Simulation summary

Crystal	Symmetry	Case	Method	out-of-plane strain normal to (110) [%]
Ba2CuTeO6	I4/mmm	+3% biaxial strain in the (110) plane	DFT (PBEsol)	-2.669
Pb2ZrTiO6	P4mm	-3.6% biaxial strain in the (110) plane	DFT (PBEsol)	2.712
barium titanium oxide (Ba₃TiO₅)	I4/mcm	+0.5% biaxial strain in the (110) plane	DFT (PBE)	-0.445
MoGeSi	I4mm	+1.2% biaxial strain in the (110) plane	DFT (PBEsol)	-0.425